First-principles data

DFT (r2SCAN) run on Au2In2Sr in Pnma finished: minimum Au–In interatomic distance = 2.71 Å, minimum Sr–Au interatomic distance = 3.23 Å
hybrid DFT (HSE06) run on FLa2NTe in I-4m2 finished: calculated lowest direct bandgap = 2.77 eV, calculated energy gap including spin-orbit interaction = 2.43 eV, calculated direct gap Eg,dir with spin-orbit coupling included = 2.50 eV